First-principles data

Sc4Bi2O (space group I4/mmm), (100) surface, 4.3 Å film by DFT-LDA → density of states within about 0.2 eV of the Fermi level 1.706 states/eV per atom